First-principles data

Q: What does r2SCAN with a full core hole give for the O atom (of those within 4 Å) whose 1s level changes most at an O vacancy (charge 0) in underdense amorphous InGaZnO$_4$ of density 4.75 g/cm³ (remark: such values missed their lab check; a learned potential made the glass; some sites aren't minima in HSE06; some sites include a lasting rearrangement of the glass)?
A: The site-averaged O K-edge onset shift ΔE$_{onset}$ (15 sites, relative to the same atom in the defect-free cell) is -0.34 eV, the O K-edge XANES onset shift vs. the same atom without the defect (min of 15 sites) is -1.09 eV, the edge-onset shift ΔE in the O K-edge absorption spectrum versus the same atom in the defect-free host, highest of 15 sites is 0.25 eV, the 1σ scatter of the energy shift of the O K-edge XAS onset over 15 sites is 0.40 eV, the mean change in the oxygen K-edge X-ray absorption onset energy of the same atom on introducing the defect (3 sites coordinated to 2 In and 1 Ga) is -0.25 eV and the shift of the onset of the O K-edge absorption (relative to the same atom without the defect, mean over the 4 sites where it's bonded to 1 In, 1 Ga and 1 Zn) is -0.53 eV.